First-principles data

crystal	symmetry	case	theory	remark	result
AlAg	C2/m	+1% biaxial strain in the (100) plane	PET-MAD-S 1.6 (machine-learned potential)	-	E$_{strained}$ − E$_{unstrained}$ 1.100 meV atom⁻¹; mean in-plane stress (negative in compression) 1.061 GPa
W$_4$S$_5$Te$_3$	P3m1	uniaxial ε_[1$\bar{1}$00] = +2%, ε$_⊥$ = 0	vdW-DF-cx	-	E$_{strained}$ − E$_{unstrained}$ 4.098 meV atom⁻¹; uniaxial stress (tension positive) 3.608 GPa
Ba$_2$ZrTiO$_6$	P4/mmm	-1.5% [001] uniaxial strain	DFT-PBEsol	-	E$_{strained}$ − E$_{unstrained}$ 2.923 meV atom⁻¹; uniaxial stress (tension positive) -4.546 GPa
InGaSe$_2$	R3m	biaxial ε$_∥$ = +1%, (0001) plane	DFT (LDA)	-	E$_{strained}$ − E$_{unstrained}$ 1.541 meV atom⁻¹; mean in-plane stress (negative in compression) 0.939 GPa
NaSbSeTe	-	free-standing 2D crystal, uniaxial ε = +2.4% along the shortest lattice translation	rev-vdW-DF2	-	E$_{strained}$ − E$_{unstrained}$ 2.610 meV atom⁻¹; uniaxial stress (tension positive) 1.603 N/m
NaAgSe	P4/nmm	biaxial ε$_∥$ = -0.75%, (001) plane	DFT-PBE	-	E$_{strained}$ − E$_{unstrained}$ 0.443 meV atom⁻¹; mean in-plane stress (negative in compression) -0.454 GPa
cubic SrTiO$_3$	-	(111) biaxial strain, ε$_∥$ = -3%, ε$_⊥$ = 0	DFT (LDA)	-	E$_{strained}$ − E$_{unstrained}$ 34.12 meV atom⁻¹; mean in-plane stress (negative in compression) -16.70 GPa
hcp Cu	P6$_3$/mmc	biaxial ε$_∥$ = +1.2%, (11$\bar{2}$0) plane	DFT-PBEsol	doubtful	E$_{strained}$ − E$_{unstrained}$ 2.538 meV atom⁻¹
Pb$_8$Se$_7$Te	C2/m	biaxial ε$_∥$ = +2%, (100) plane	DFT-PBEsol	-	E$_{strained}$ − E$_{unstrained}$ 4.723 meV atom⁻¹; mean in-plane stress (negative in compression) 1.321 GPa
wurtzite InSb	-	[0001], [11$\bar{2}$0] shear strain component = +0.75%	PET-OMat-S (machine-learned potential)	-	E$_{strained}$ − E$_{unstrained}$ 0.087 meV atom⁻¹; σ$_{shear}$ 0.110 GPa
Ti2Si3C5	R3m	+2.4% biaxial strain in the (0001) plane	PET-OMat-S (machine-learned potential)	-	E$_{strained}$ − E$_{unstrained}$ 16.01 meV atom⁻¹; mean in-plane stress (negative in compression) 8.818 GPa
LaCu$_2$	P6/mmm	biaxial ε$_∥$ = -1.5%, (11$\bar{2}$0) plane	PET-OMat-S (machine-learned potential)	-	E$_{strained}$ − E$_{unstrained}$ 1.903 meV atom⁻¹; mean in-plane stress (negative in compression) -0.960 GPa